First-principles data

At the r2SCAN level, YFe5B2 (Immm) shows an electric field gradient Vzz at Y of 2.25 ×10²¹ V/m², a ηQ(Y) of 0.62, an electric field gradient Vzz at B of -0.25 ×10²¹ V/m², a ηQ(B) of 0.73, a magnitude of the B quadrupole coupling constant of 0.249 MHz and a highest nuclear quadrupole resonance frequency of boron of 0.135 MHz.
At the r2SCAN+rVV10 level, C7H5N3O2 (P-1) shows a splitting of the top two valence bands of 0.04 eV.
According to r2SCAN+rVV10, Y2MgBi (P4/mmm) has an Y-site μ_spin magnitude (incl. SOC) of 0.29 μ_B.
At the r2SCAN level, Ti6BAs2 (P-62m) shows an elastic stiffness constant C11 of 307 GPa, an elastic stiffness constant C12 of 94.6 GPa, an elastic stiffness constant C13 of 93.1 GPa, an elastic stiffness constant C33 of 240 GPa and an elastic stiffness constant C44 of 116 GPa.
At the r2SCAN level, SrPdZnGa2 (I-4m2) shows a density of electronic states at εF of 0.54 per eV per atom.
According to r2SCAN+rVV10, Y5Sb4Te (I4/mmm) has an electric field gradient Vzz at Te of -1.24 ×10²¹ V/m² and a ηQ(Te) of 0.00.
At the r2SCAN+U+rVV10 level, Cu2VBr6 (C2/c) shows a formation energy per atom of -0.64 eV per atom.
At the r2SCAN level, OsSe2 (Pa-3) shows a Pugh's ratio B/G of 1.45, a longitudinal speed of sound of 5.51 km s⁻¹, a vt of 3.30 km s⁻¹, a Debye-averaged speed of sound of 3.66 km s⁻¹, a ΘD of 417 K and a κL,min of 0.99 W m⁻¹ K⁻¹.
At the r2SCAN+U+rVV10 level, RbPbFeBr5 (C2/c) shows a nearest-neighbour Fe–Br distance of 2.46 angstrom, a nearest-neighbour Pb–Br distance of 2.90 angstrom and a nearest-neighbour Rb–Br distance of 3.31 angstrom.
According to r2SCAN, Sc6AgGa5 (Cmmm) has a formation energy per atom of -0.59 eV per atom.
At the r2SCAN level, RbIO3 (R3m) shows an electron DOS mass mde of 1.0 m0, an effective density of states in the conduction band at 300 K of 2.5e+19 cm^-3, an energy separation between the two lowest conduction bands of 0.00 eV, an effective mass of a hole (m*h) of 1.2 m0, a valence-band density-of-states effective mass of 1.2 m0 and a NV (300 K) of 3.5e+19 cm^-3.
According to r2SCAN, Ti2AuB2 (Cmmm) has an elastic stiffness constant C44 of 158 GPa, an elastic stiffness constant C55 of 189 GPa and an elastic stiffness constant C66 of 151 GPa.
At the r2SCAN level, K3(AsF6)Cl2 (C2/m) shows an average electron effective mass of 1.20 m0.
According to r2SCAN, Y2Ti2Ge2N (I4/mmm) has an Y local moment of 0.13 μ_B, a Ti local moment of 0.58 μ_B, a Ge local moment of -0.07 μ_B and a N local moment of -0.06 μ_B.
At the r2SCAN level, Y10CoZn3 (P63/mmc) shows a formation energy per atom of -0.18 eV per atom.
According to r2SCAN+U, CoMoF6 (R-3) has an energy above the convex hull of 0.0 meV/atom and a density of 4.19 g/cm^3.